First-principles data

Calculations on LaLu3S6 (space group P21/m) with r²SCAN yield a formation enthalpy of -2.39 eV atom⁻¹.
Calculations on B2O5Pb2 (space group No. 1) with r2SCAN+rVV10 yield a formation enthalpy of -2.08 eV atom⁻¹.
With r2SCANh, we obtain for AsCrNaO5 (space group No. 15) a formation enthalpy of -1.85 eV atom⁻¹.
With HSE06+D3, we obtain for SiTeS (space group Ima2) a formation enthalpy of -0.34 eV atom⁻¹.